A (001) slab of Au₄Si (space group C222₁) (7.8-Å-thick slab) was studied in PET-OMAD-S (machine-learned potential), where its specific surface energy equals 0.83 J/m2.
Within HSEsol, an atomically thin sheet of scandium oxide bromide (ScOBr) (space group Pmmn) (3 ML) is found to have a calculated bandgap of 4.73 eV.
CdAs2 (space group I4122) was studied in HSE06, where its calculated largest eigenvalue gap in the neighborhood of the Fermi level equals 0.945 eV and its calculated HOMO-LUMO gap equals 0.945 eV. Measurements on CdAs2 (I4122) find a band gap of 1.0 eV (approximate value, crystalline).
Within rVV10, MoTe₈Ti₂Zr (space group P2/m) (remark: not the ground state) is found to have a calculated bandgap of 0.00 eV.
The point defect Ni_Fe (next to 8 Fe) in D03 Fe₃Ga (1 out of 24) was studied in BEEF-vdW (remark: doubtful: it includes the strain energy of another functional's geometry), where its substitution energy E_sub equals 0.28 eV.
The point defect Pb_Si in Re₄Si₂Y (space group P4₂/mnm) (1 out of 8) was studied in BEEF-vdW (remark: doubtful: it includes the strain energy of another functional's geometry), where its substitution energy E_sub equals 4.23 eV.
Within PBEsol, AsBa₈PRh₂ (space group P1̄) is found to have a ΔEf of -0.46 eV per atom.
Within HSE06, the point defect Au_Ni (site 1 of 3) in Ni₇Sn (space group P6̄m2) (1 out of 21) (remark: doubtful) is found to have a substitution energy E_sub of 0.04 eV.
Nb3B4 (space group Immm) was studied in WC, where its density of electronic states g(E) within roughly 0.2 eV on either side of the Fermi level equals 0.297 states/eV per atom.
The point defect Se_S in CS₂V₂ (space group R3̄m) (1 out of 14) was studied in vdW-DF3-opt1, where its density of electronic states g(E) within roughly 0.4 eV on either side of the Fermi level equals 0.376 states/eV per atom.
Within PBEsol, CuNb₅ (space group P2/m) is found to have a volume of 16.6 Å^3/atom.
A neutral Ru vacancy in YRu2GeP (space group I4mm) (25-atom cell, from the pure elements) was studied in r2SCAN, where its defect formation enthalpy ΔHf equals 1.76 eV.
The point defect Cl_C (site 1 of 2) in C₃NiZr₄ (space group P6₃/mmc) (1 out of 18) was studied in PET-MAD-S 1.6 (machine-learned potential), where its substitution energy E_sub equals -0.35 eV.
Within PBEsol, the (10-10) surface of SmAgPb (space group P63mc) (4.2 Å film) is found to have a spin polarization P close to the Fermi level of 73.51 % and a largest atomic spin magnetic moment of 5.814 μ_B.
Within LDA, the neutral point defect V_Au in Au₂Ta₃ (space group I4/mmm) (25-atom supercell, Ta-rich conditions) (remark: doubtful: it includes the strain energy of another functional's geometry) is found to have a defect formation enthalpy ΔHf of 1.87 eV.
BaBi₃Ti (space group P6₃/mmc) was studied in PBEsol, where its volume equals 30.4 Å^3/atom.
The point defect Pt_Au in AlAuTa₂ (space group Immm) (1 out of 9) was studied in HSE06 (remark: doubtful: it includes the strain energy of another functional's geometry), where its substitution energy E_sub equals -1.20 eV.
A neutral Ta-on-Co antisite (site 1 of 4) in TaNb2MoCo12 (space group I4mm) (32-atom cell) was studied in PBEsol, where its density of electronic states g(E) within roughly 0.4 eV on either side of the Fermi level equals 0.939 states/eV per atom.
Within r2SCAN, vanadium substituting for Ti (site 1 of 2) in AlCTi₂ (space group R3m) (1 out of 14) is found to have a substitution energy E_sub of 0.42 eV.
Cd₃Mg₂Se₃Te₂ (space group R3m) was studied in r2SCAN+rVV10, where its ΔEf equals -0.88 eV per atom.
The point defect S_Br in BrCl₂NbO (space group C2) (1 out of 6) was studied in HSE06+D3(BJ), where its calculated HOMO-LUMO gap equals 1.818 eV, its cell spin magnetic moment equals 1 μ_B and its largest atomic spin magnetic moment equals 0.653 μ_B.
The neutral point defect V_Ge (site 4 of 5) in Ge₅S₂SeTe₂ (space group P1) (50-atom cell, chemical potentials of the pure elements) was studied in MACE-MPA-0 (machine-learned potential), where its defect formation enthalpy ΔHf equals -0.02 eV.
A (001) slab of Hf₂N₃Y₂ (space group C2/m) (5.5-Å-thick slab) was studied in HSE06, where its work function φ equals 3.66 eV.
Within PBEsol, a neutral In vacancy (site 2 of 3) in Sr2AuIn3 (space group Cm) (24-atom cell, from the pure elements) is found to have a defect formation enthalpy ΔHf of 1.44 eV.